{"compound": "O-deficient site (V_O) with 2 F added, close to the a-Al₂O₃/a-InGaZnO₄ interface", "system": "6.6 Å into the a-InGaZnO₄ from interface 2", "method": "HSE06", "remark": "one site in one model; a lower structure may be missing; not checked against measurements", "binding energy of 2 F atoms relative to separate interstitials 6.3 Å into amorphous InGaZnO₄ (positive if bound), Fermi level at the amorphous InGaZnO₄ valence-band edge [eV]": -3.42, "dissociation energy into 2 separate interstitial F atoms 6.3 Å into amorphous InGaZnO₄ (positive if bound), Fermi level at midgap in amorphous InGaZnO₄ [eV]": 1.83}